We ran DFT (PBEsol) on the band of the rock of CH3 bonded to Pt (mixed with the bend of CH bonded to two C and Pt; 5 modes per cell) at the reacting site after the step Pt(MeCp)Me3 → Pt(MeCp)Me2* + Me* on clean Ir(111) (lateral cell size 1.0 nm²) (remark: such values missed their lab check in r2SCAN+rVV10; other bonds also changed, which the equation doesn't show; the product may have lower forms) and found that its harmonic wavenumber (intensity-weighted mean) is 782 cm-1.

When an ordered monolayer of the phosphonic acid C12H27O3P (R-PO(OH)2 → RPO3H* + ½ H2, R = dodecyl) on bare NiAl(110) (4.33 molecules per nm², 1 per cell) is calculated with optB88-vdW on rev-vdW-DF2 geometries (remark: this kind of calculation missed its lab check; such changes were mostly too negative; noisy by about 0.05 eV), the change in work function on coating is -1.90 eV.

When Mn on In's site in zinc-blende InP (F-43m) (charge -1, spin 5/2, about Td symmetry, nucleus: In with 4 P at 2.54 to 2.57 Å, 4.14 Å from the atom with the most spin, mean of 12 alike) is calculated with PBEsol on HSE06 geometries, the net spin on the atom (in its Voronoi cell) is 0.016 electrons.

When an O atom (bonded to 3 In and 1 Zn; 2.48 Å from the defect) at interstitial H (charge +1; as a hydroxyl; nearest metals Zn at 2.6 Å, In at 2.6 Å, In at 2.7 Å, In at 2.7 Å and In at 2.8 Å) in amorphous 5:1:3 indium-gallium-zinc oxide is calculated with LAK on r²SCAN geometries (remark: such values missed their lab check; a learned potential made the glass; the sign means little, as η is near 1), the quadrupole coupling C_Q of ¹⁷O is 1.80 MHz.

We ran r2SCAN meta-GGA on an In atom (bonded to 5 O at 2.07 to 2.18 Å) in amorphous 10:1:1 indium-gallium-zinc oxide (quenched sample no. 6, free of defects) (remark: such values missed their lab check, which had only other elements; a learned potential made the glass) and found that its quadrupole coupling C_Q of ¹¹⁵In is -129 MHz and its field-gradient asymmetry η is 0.39.

When the etch step HF(g) → F (on 1 Y) + H (on 1 O) (HF splitting its H-F bond, starting over Y and O) on hydroxylated bixbyite Y2O3(111), with 3.1 bridging OH per nm² (lateral cell area of 1.94 nm²) is calculated with HSE06-D3(BJ)//r²SCAN+rVV10 (remark: not checked against measurements), the reaction energy (from the separated reactants to the product) is -1.92 eV.

We ran RPBE//rev-vdW-DF2 on the bond-breaking step that turns adsorbed CHCH2NH2 into adsorbed CCH2NH2 plus hydrogen adatom on Co/Si-terminated CoSi2(110) (remark: a much lower path may exist) and found that its activation barrier from the adsorbed reactant is 1.44 eV.

We ran rev-vdW-DF2//r²SCAN+rVV10 on the reaction Si2H6(g) → Si2H5* + H* (dissociative adsorption; Si2H5 goes to the Ge atom and H to the B atom) at the two atoms of one dimer (bare Ge and bare B) on clean Ge(001)-(2×1) (2.56 nm² slab cell) (remark: r2SCAN+rVV10 missed its lab check on barriers; a barrierless path may exist; one fragment hasn't reached its own site; other bonds change too) and found that its reverse barrier is 0.42 eV.

We ran HISS on a Si dangling bond (backed by three Si) near the interface of SiO2 on Si(001) (0.7 Å into the Si from interface 2, total charge -1, reaction: Si-H + H in a bond of the channel → bare Si + H2) (remark: one path at one site in one model; the bonds that change differ from those named; the same calculation in HSE06 missed its lab check) and found that its energy of the initial state relative to the neutral dangling bond alone, H2 in the gas and an electron at the conduction edge of Si is -0.15 eV, its energy of the transition state relative to the neutral dangling bond alone, H2 in the gas and an electron at the conduction edge of Si is 0.87 eV and its energy of the final state relative to the neutral dangling bond alone, H2 in the gas and an electron at the conduction edge of Si is -0.23 eV.

When the elementary step HCl* → Cl* + H* on the Si-terminated PtSi(011) surface in the b < a < c axis setting, bearing 10.1 pre-adsorbed F per nm² (simulation cell of 1.58 nm² in the surface plane) is calculated with optB88-vdW//rev-vdW-DF2 (remark: the same calculation in rev-vdW-DF2 missed its lab check on clean surfaces' barriers; the layer has a lower arrangement that the search missed; the barrier may be far too high, as the path may not begin at the reactant's lowest pose; the surface itself rearranges; counts from the reactant's rearranged layer; the top may be too high, as its layer is in a higher form than the reactant's; may include a further rebuilding of the surface; the saddle is mainly another motion than the bond's breaking), the energy of the transition state relative to the gas-phase reactant is 0.36 eV and the energy of the transition state less that on the clean surface, both relative to the gas is 0.46 eV.

When an O atom (bonded to 3 In and 1 Zn; 3.06 Å from the defect) at an O vacancy with one H 2.2 Å away (charge -1; as H on metal; the missing O was bonded to 2 In and 2 Ga; the metals nearest to the vacant site are In at 1.5 Å, Zn at 1.7 Å, In at 2.3 Å, Ga at 2.8 Å and Ga at 3.7 Å) in amorphous 4:2:3 indium-gallium-zinc oxide is calculated with HSE06 on r²SCAN geometries (remark: such values missed their lab check; a learned potential made the glass; metals trap two of the electrons, and in HSE06 such forms are almost never as stable as charge +1), the quadrupole coupling C_Q of ¹⁷O is 2.12 MHz.

We ran B3LYP-D4/C-PCM with no outer waters on the [Mn(C10H12N2O8)(H2O)]²⁻ anion in water (pentagonal bipyramidal, sextet, ligand bound by 2 amine N and 4 carboxyl O; ligand, in any protonation state: ethylenediaminetetraacetate) and found that its O-H bond length of the most positive H is 0.969 Å, its zero-point energy is 682.1 kJ/mol and its coordination number of Mn is 7.

When interstitial gold in bromellite (BeO) is calculated with DD-RSH-CAM (remark: a lower state may be missing; the carriers may be the host's own; a further charge may be stable; a charge may not be stable; this method missed its lab check), the highest stable charge is 4 e.

We ran LAK ΔSCF on r²SCAN geometries on an N atom (bonded to 1 B at 1.44 Å and 5 Ti at 2.12 to 2.43 Å; bonded to the added B; in the electrode's outer plane) at interstitial B (1.2 Å outside the electrode's outer plane) in a stack of O-enriched TiN(001)/monoclinic ZrO2(010)/TiN(001) heterostructure (O excess of 5.5 nm⁻²) (remark: atoms' shifts narrowly missed their lab check; one small model of the interface; includes a wider rearrangement of the stack) and found that its core-level N 1s binding energy (from the Fermi level, calibrated to one measured line) is 397.06 eV and its core-level N 1s binding-energy shift (relative to the mean line inside the electrode without the defect) is -0.05 eV.

When Zn-doped SiGe (F-43m, 3.7×10²⁰ cm⁻³, 1.56% of Ge sites substituted) (non-SOC calculation, ordered alloy host at its undoped r2SCAN lattice constants, periodic neutral impurity array) is calculated with r2SCAN meta-GGA (remark: not checked against measurements), the Fermi level below the valence band edge (undoped host with as many holes in jellium) is 0.295 eV.

We ran PBE0-D3(BJ) on r²SCAN+rVV10 geometries on the reaction As-Se + H2 → As-H + H-Se of one molecule with one As-Se bond in As2Se3 in the amorphous state (attack on As bonded to 3 Se, cleaving one 2.52 Å bond to Se that bridges 2 As at 87°, site chosen for low product energy) (remark: the same calculation in r2SCAN+rVV10 missed its lab check on reaction energies; a learned potential made the glass) and found that its reaction energy (from the free gas and the empty glass, negative if favourable) is -0.10 eV.